According to RPBE, MnFePd6 (space group P4/mmm) (on the lattice of MnFeNi6) has a net spin moment of 1.04 μ_B/atom.
At the r2SCAN level, RbAu (space group Pm-3m) shows a m.p. of 655.1 K, a Poisson's ratio (Hill) of 0.260, a polycrystalline longitudinal sound velocity of 2.035 km/s, a vt (polycrystal) of 1.160 km/s and a θD from elastic constants of 117.9 K. When it is measured, the melting point is 771 K.
At the CHGNet 0.3.0 (machine-learned potential) level, CsCl-type VRu shows a bulk modulus B of 186 GPa.
At the PBE+D3(BJ) level, VTi2S4Se2 (space group P3m1) (-2% biaxial strain in the (0001) plane) shows a cell parameter a of 3.280 Å, a c-axis length of 17.23 Å, a mass per unit volume of 4.476 g/cc, a mean nearest-neighbour (NN) spacing of 2.404 Å, a shortest V–X distance (X in the first shell) of 2.362 Å and a maximum distance from V to its first-shell neighbors of 2.365 Å.
At the PBE level, Cu6NiPt (space group P4/mmm) (+4.5% biaxial strain in the (001) plane, other dimensions held) (remark: doubtful) shows a strain-induced change in total energy of 44.46 meV per atom.
At the PBE level, NiPdFeMn (space group Pmmm) shows a mass per unit volume of 8.705 g/cc, a mean nearest-neighbour (NN) spacing of 2.628 Å, a cell parameter a of 3.644 Å, a unit cell dimension b of 3.786 Å, a c-axis length of 3.814 Å and a mean distance d_avg of the 12 nearest atoms from the Fe site of 2.651 Å.
At the PBEsol level, GeSi2O6 (space group C222) (remark: doubtful) shows a hole effective mass mh* harmonically averaged over directions of 3.037 m0.
According to r2SCAN, ordered Sn0.4Si0.1Ge0.5 (space group Imm2) (+3% biaxial strain in the (001) plane) has a V/N of 28.2 Å³/atom.